First-principles data

1. In4Se3S (Pm): rVV10 energy of formation -0.51 eV/atom
2. Mg2IrCu3 (R-3m), neutral Vac_Cu, 24-atom supercell, referenced to the pure elements: BLYP (remark: doubtful: it includes the strain energy of another functional's geometry) defect formation energy 0.85 eV
3. wurtzite GaP, Se_Ga, with 6.25% selenium: mBEEF net spin moment of the cell 1 μB, largest spin moment on one atom 0.258 μB
4. BaCuBiSe3 (P21/m): r²SCAN energy of formation -1.03 eV/atom